NbS₂Cl₂ (space group C2/m, monoclinic), at 600 K / r2SCAN+rVV10 / wavenumber below which modes carry 50% of the heat in a polycrystal with 100 nm grains: 60 1/cm / wavenumber below which modes carry 90% of the heat in a polycrystal with 100 nm grains: 125 1/cm
LaGaSe2 (space group Pm), at 300 K / r2SCAN+rVV10 / wavenumber below which modes carry 50% of the heat in a polycrystal with 100 nm grains: 61 1/cm / wavenumber below which modes carry 90% of the heat in a polycrystal with 100 nm grains: 122 1/cm